Task: estimate the DFT-HSE06 result for a complex of a Ge vacancy and an interstitial H atom in alpha-quartz GeO2 [No. 152] (global-minimum configuration found for each charge state) (remark: not checked against measurements).
Answer: shift of the defect formation energy on -1.5% hydrostatic volume change, q = -1, Fermi level pinned at the valence band maximum -48 meV, shift of the defect formation energy on +1.5% hydrostatic volume change, q = -1, Fermi level pinned at the valence band maximum 42 meV, strain-induced shift in formation energy under -2% in-plane biaxial strain on (001), q = -1, E_F = E_VBM -233 meV, strain-induced shift in formation energy under +2% in-plane biaxial strain on (001), q = -1, E_F = E_VBM 178 meV, formation energy at -1% strain under [100] uniaxial stress relative to the unstrained crystal, charge state -1, energetically most favourable orientation, Fermi level at the valence band maximum -115 meV and formation energy at +1% strain under [100] uniaxial stress relative to the unstrained crystal, charge state -1, energetically most favourable orientation, Fermi level at the valence band maximum -26 meV

Q: What does transition-state theory on r2SCAN+rVV10 give for the reaction [C5H7O2]* + Ru(EtCp)(dmpd) → dmpd* + [C5H7O2]Ru(EtCp) (Ru(EtCp)(dmpd) = (2,4-dimethylpentadienyl)(ethylcyclopentadienyl)ruthenium) at a full inhibitor layer of acetylacetone (enol) (bound by Hacac + NH2* → C5H7O2* + NH3; 3.4 per nm²) on a-Si3N4 with an areal density of 4.3 per nm² for NH2 and 4.3 per nm² for NH (1.16 nm² slab cell, gas phase at 10 Pa) (remark: not checked against measurements; a structure isn't fully relaxed; from a constrained structure, not a true saddle; its edge-sharing tetrahedra may be unusually reactive; one patch of a glass that a learned potential made; the final products' energy is unknown; the slab has a lower form; with estimated vibrations)?
A: The common logarithm of the net per-site reaction rate in s⁻¹ at 150 °C, competition from other reactions ignored is -90.9, the common logarithm of the net per-site reaction rate in s⁻¹ at 250 °C, competition from other reactions ignored is -73.7 and the common logarithm of the net per-site reaction rate in s⁻¹ at 350 °C, competition from other reactions ignored is -62.0.

Task: estimate the r2SCAN+rVV10 result for clean NiSi(010) with adsorbed CHF3, face indexed in Pnma with b the shortest axis (not dissociated, surface concentration 0.89E14 cm-2) (remark: the thin slab distorts; the surface is metastable, as it has a lower form).
Answer: net charge of the adsorbed species by Bader partitioning -0.05 e and change in work function on adsorption (ΔΦ) 0.03 eV

Q: What does DFT-r2SCAN give for an O atom (bonded to 1 In, 1 Ga and 2 Zn; 2.91 Å from the defect) at an O vacancy holding two H (charge +2; as one H on metal and a hydroxyl; the missing O was bonded to 2 In and 1 Ga; nearest metals Ga at 1.8 Å, In at 2.2 Å, In at 2.4 Å, Ga at 3.4 Å and Zn at 3.5 Å) in a-In–Ga–Zn–O with cation ratio In:Ga:Zn = 3:1:2 (remark: such values missed their lab check; a learned potential made the glass)?
A: The ¹⁷O QCC (C_Q) is -2.88 MHz and the η (EFG) is 0.66.